First-principles data

Q: What does r2SCAN+rVV10 give for the reaction GeH4(g) → GeH3* + H* (dissociative adsorption; GeH3 goes to the In adatom and H to the N rest atom) at an adatom and the nearest rest atom (bare In and bare N) on clean InN(000-1)-(2×2) surface with In adatoms (1.30 nm² supercell)?
A: The length of the new Ge-In bond in the product is 2.58 Å and the length of the new H-N bond in the product is 1.02 Å.